Calculations on monoclinic CsVWO₆ (Cm, monoclinic) with r2SCAN yield a magnetic moment of 0.00 μB per atom. Calculations on tetragonal KMnSb (P4/nmm, tetragonal) with r2SCAN+rVV10, averaged at 300 K yield an avg. mh* of 0.77 m_e. Calculations on orthorhombic TlCuO₂ (Cmcm, orthorhombic) with r2SCAN yield a smallest principal effective mass of holes of 0.93 m_e, a mh* along the heaviest direction of 4.26 m_e, a VB1–VB2 splitting at the VBM of 0.65 eV, a minimum energy separation to the next conduction band for states near the CBM of 0.00 eV and a min[E_VB1(k) − E_VB2(k)] for the top two valence bands near the VBM (r2SCAN) of 0.56 eV. When CaSiO3 (P-1) is measured, the density is 2.8 g/cm³ (wollastonite). Calculations on wollastonite (monocalcium silicate) (P1̄, triclinic) with r2SCAN yield a volumetric mass density of 2.91 g/cm3, a ΔE vs. competing phases of -28 meV atom⁻¹ and a cohesive energy of the solid of 6.33 eV/atom. With HSE06, we obtain for trigonal CaMn₂As₂ (P3̄m1, trigonal) a computed energy gap of 1.00 eV. With PBEsol, we obtain for Sr2SBr2 (P-3m1) a fixed-lattice dE_g/dT near 300 K of -0.722 meV/K, a clamped-ion dielectric permittivity within GGA-PBEsol of 3.6, a static dielectric constant (PBEsol) of 7.2 and a PBEsol mean polar optical phonon energy of 28 meV. With the learned potential PET-MAD, at its own relaxed structure and not DFT's, we obtain for rhombohedral CaBiO₃ (R3, rhombohedral) a volume of the structure optimised with an ML potential alone of 14.93 Å3/atom, a formation energy E_f from a purely MLIP-based relaxation of -2.007 eV/atom and an energy relative to competing phases after MLIP-only relaxation of 9 meV atom⁻¹. Calculations on Na7(HPO4)2(PO4) (Pc) with r2SCAN yield a high-frequency dielectric constant of 2.16, a lowest optical phonon frequency ω_opt(Γ) of 41 1/cm, a highest Γ-point phonon frequency including LO–TO splitting of 3213 1/cm and an average frequency ω_avg of the polar lattice vibrations of 109 1/cm. With HSE06, we obtain for triclinic NaGeI₃ (P1, triclinic) a computed lowest direct bandgap of 2.78 eV. Calculations on tetragonal Ba₂ZnF₆ (I4/mmm, tetragonal) with r2SCAN yield an ε(0) of 15.4. Calculations on orthorhombic Sr₂BeTiO₅ (Imma, orthorhombic) with at 0 K, the Pockels tensor yield a largest component of the clamped Pockels tensor of 0.00 pm/V, a highest ratio of constant-strain n³r to relative permittivity along the field of 0.00 pm/V and a maximum clamped electro-optic figure of merit n³r of 0.0 pm/V. With PBEsol, we obtain for orthorhombic NaIn₂ (Cmcm, orthorhombic) a magnetic moment of 0.00 μB per atom. With r2SCAN, we obtain for cubic ScCo₂Be (Fm3̄m, cubic) a volumetric mass density of 6.10 g/cm3, a cohesive energy of the solid of 4.33 eV/atom and a DOS(EF) of 0.823 per eV per atom. With r2SCAN+rVV10, we obtain for rhombohedral NaSc₃Bi₂Te₂ (R3̄m, rhombohedral) a volumetric mass density of 6.23 g/cm3, a ΔE vs. competing phases of 7 meV atom⁻¹, a cohesive energy of the solid of 4.11 eV/atom and a DOS(EF) of 0.14 per eV per atom. With r2SCAN, we obtain for orthorhombic ordered Cs₀.₅Rb₀.₅C (Pnma, orthorhombic) a bulk modulus B of 18 GPa. Calculations on Li2BiO2(OH) (Pm) with r2SCAN+D4 yield an electron effective mass m* of 0.36 m_e.